Simulation summary

We ran HSE06 on Ir on Hf's site in HfO2 (space group Pca21) (remark: a charge may not be stable; the carriers may be the host's own) and found that its q<sub>max</sub> (stable charge states) is 3 e.
When the reaction Ge2H6(g) → GeH3* + GeH3* (dissociative adsorption) at the two atoms of the upper terrace's last dimer (bare Si and bare Si) on otherwise H-saturated Si(001)(2×1) containing rebonded SB steps (in-plane supercell area 4.73 nm²) is calculated with r2SCAN+rVV10 (remark: this method missed its lab check on barriers), the activation energy from the adsorbed state is 0.51 eV, the E<sub>TS</sub> relative to separated reactants is 0.14 eV and the overall reaction barrier, maximum energy rise from any state to a subsequent state is 0.51 eV.
We ran B2GP-PLYP-D3(BJ)//ωB97X-D3(BJ) on the gas-phase dissociative electron attachment e⁻ + AlMe(iBu) → AlMe + iBu⁻ (remark: not checked against measurements) and found that its thermodynamic threshold (T = 0 K) is 1.72 eV.
When an O atom (bonded to 1 In and 3 Zn; 3.11 Å from the defect) at an O vacancy holding one H (charge -1; as H on metal; the missing O was bonded to 2 In and 2 Zn; nearest metals Zn at 2.1 Å, In at 2.2 Å, In at 2.3 Å, Zn at 2.3 Å and Ga at 3.4 Å) in low-density non-crystalline InGaZnO<sub>4</sub> (mass density 5.24 g/cm³) is calculated with r2SCAN (remark: such values missed their lab check; a learned potential made the glass; it may ionize in a larger cell; metals trap two of the electrons, and in HSE06 such forms are almost never as stable as charge +1), the ¹⁷O quadrupole coupling constant (C_Q) is 2.18 MHz and the η<sub>Q</sub> is 0.79.
We ran harmonic transition-state theory on optB88-vdW//rev-vdW-DF2 on the reaction Al(CH3CH(CH2)CH3)2(Cp)* → Al(CH3CH(CH2)CH3)(Cp)* + CH3CH(CH2)CH3* on Al/Co-terminated CoAl(110) (remark: the same calculation in rev-vdW-DF2 missed its lab check on barriers; the program warned about an electronic state) and found that its log10 of the reverse reaction rate per site in s⁻¹ at unit coverages and 300 °C is 4.4.
When HNEt2 adsorbed on fluorinated α-Al2O3(0001), with 15.3 bridging F per nm² (non-dissociative adsorption, θ = 0.73 nm⁻²) is calculated with r2SCAN+rVV10, the distortion energy of the surface on adsorption is 0.01 eV, the energy cost of distorting the adsorbate from its free geometry to its adsorbed geometry is 0.01 eV, the interaction energy between the deformed adsorbate and the deformed surface is -0.43 eV and the E<sub>ads</sub>,nl (nonlocal dispersion part of the adsorption energy) is -0.29 eV.
When GaN with 8.33% cation-site Lu doping in the layered-hexagonal (h-BN-type) phase, layers held planar (zero stress, one Ga<sub>44</sub>Lu<sub>4</sub>N<sub>48</sub> special quasirandom structure (SQS)) is calculated with HSE06 on r2SCAN+rVV10 geometries (remark: not checked against measurements), the VBM relative to wurtzite, aligned at the anions is 0.64 eV and the ΔCBM vs. wurtzite, anion alignment is -0.02 eV.
When (In + Sb)-doped rutile TiO<sub>2</sub> (8-f.u. cell, Ti sites substituted with 1 In and 1 Sb) (energetically preferred among the configurations studied, no residual stress, space group No. 8 (Cm), a ≤ b (ideal rutile host axes), monodomain at 0 K with strain held fixed) is calculated with r2SCAN+rVV10 with PBEsol's Born charges and ε∞ (remark: this method missed its lab check; the cell is polar, so this may be a frozen ferroelectric's response; undoped rutile TiO2 comes out much too soft), the c-axis large-signal dielectric constant κ for a ±1 MV/cm field swing is 143, the change in c-axis polarization on applying 1 MV/cm along c with the stiffer polarity is 10.14 μC/cm², the stored energy per unit volume at 1 MV/cm applied along c in the stiffer sense is 4.60 J/cm³, the induced polarization at 1 MV/cm in the softer direction along the c axis is 14.93 μC/cm² and the ESD at 1 MV/cm (along c, softer polarity) is 7.40 J/cm³.
When P segregant at the N-terminated Rh(111)/WC-type TaN(0001) coincidence interface (substitutional at the Rh site under greatest compression, 1.00 nm² per solute, 16:13 supercell matching, rotation 13.9°, in-plane strain in TaN of 1.5% and 1.5%) is calculated with r2SCAN (remark: not checked against measurements; an idealized interface, with no sites tried inside the TaN), the segregation energy relative to a substitutional site in bulk Rh (negative = favorable segregation) is -0.47 eV.
When an In atom (neighbours O at 2.10, 2.21, 2.25 and 2.32 Å; H at 1.75 Å; nearest metal Ga at 3.06 Å; 1.75 Å from the defect) at interstitial H (charge -1; as H on metal; nearest metals In at 1.7 Å, In at 2.1 Å, Zn at 2.9 Å, Ga at 3.0 Å and In at 3.1 Å) in amorphous In-Ga-Zn oxide (In:Ga:Zn = 4:2:3) is calculated with r2SCAN ΔSCF (remark: not checked against measurements; a learned potential made the glass; usually not the lowest form at this charge; without the cell's charged background, about 0.2 eV higher per unit of positive charge), the In 3d BE shift vs. mean In BE of the defect-free film is -0.06 eV.
We ran r2SCAN on r2SCAN+rVV10 geometries on a surface O atom (bonded to H, and to F of the adsorbate; accepting an H bond from O, donating an H bond to O; 1.0 Å above the adsorbate-free surface's top heavy atom) beside reacted F2 (split into F (on Si) and FHO (with OH from the slab, with no bond to the surface)) on low-cristobalite SiO<sub>2</sub> (101) facet terminated by single silanols at 4.9/nm² (coverage 0.61 × 10¹⁴ cm⁻²) (remark: other products may be lower) and found that its O Bader charge (ground state) is -0.49 e.
When the reaction N2H4* → NH2NH* + H* on Mo(110) precovered with 1.7 (Cp) per nm² (1.75 nm² cell) is calculated with rev-vdW-DF2, the d<sub>TS</sub>(N-H), breaking bond is 1.30 angstrom, the imaginary frequency of the transition state (magnitude, rigid slab) is 1176 cm⁻¹, the Bader charge on the adsorbate in the transition state (net) is -0.35 e and the ΔZPE‡ (forward) is -0.17 eV.